Computed values

* NiCo<sub>2</sub>MnB<sub>2</sub> (Cm, No. 8): PBE D(E) averaged from about 0.2 eV below to about 0.2 eV above E<sub>F</sub> 0.997 states/eV per atom, spin polarization near E<sub>F</sub> -24.62 %, largest atomic spin magnetic moment 1.852 μ_B